Compound, Space group, Method, Remark, Energy of mixing from AgGaS2 and AgGaTe2 in the I-42d structure [meV/atom]
AgGaTeS, No. 24, AM05, doubtful: it includes the strain energy of another functional's geometry, 40.98